Simulation summary

PBE run on HfZrTi2O8 (Pm) finished: mh* (harmonic average over directions) = 2.083 m_0
PBEsol run on GaSb (I-4m2) finished: lattice parameter a = 5.452 angstrom, length of lattice vector c = 3.063 angstrom, ρ = 6.983 g/cm³, average distance from each atom to its closest neighbor = 2.832 angstrom, minimum distance between any two atoms = 2.832 angstrom [experiment: GaSb (F-43m): density 5.6137 g/cm³ (single crystal, 298 K)]
PBEsol run on TaSiAs (P4/nmm), (100) surface, 7.0 Å film finished: surface formation energy = 2.15 J/m²
LDA run on CuS2 (Pa-3), Br substituting for S, 1 in 16 finished: lattice parameter a = 5.693 angstrom, mean dopant–nearest-neighbour distance = 2.328 angstrom, ΔV_atom/V_atom = 1.886 %
PBEsol run on monoclinic BaGa4Se7 (Pc, No. 7), Sb incorporated on the Se sublattice (Sb_Se) (site 7 of 7), sublattice concentration 1/14 finished: lattice parameter a = 7.722 angstrom, lattice parameter b = 6.406 angstrom, length of lattice vector c = 15.05 angstrom, avg. dopant–NN distance (3 neighbors) = 2.615 angstrom, ΔV_atom/V_atom = 1.755 %
r2SCAN run on hexagonal ordered Ta0.2Nb0.8N (P-6m2, No. 187), Mo incorporated on the Ta sublattice (Mo_Ta), sublattice concentration 1/4 finished: DOS within ~0.4 eV of EF = 0.080 states/eV per atom
r2SCAN run on monoclinic HgSe6Zn5 (Pm, No. 6) finished: lattice parameter a = 7.047 angstrom, lattice parameter b = 4.058 angstrom, length of lattice vector c = 9.975 angstrom, conventional unit cell angle β = 90.12 degrees
HSE06 run on trigonal Ge2Sc2Se5 (P-3m1, No. 164), isolated sheet, 2 monolayers finished: theoretical E_gap = 1.33 eV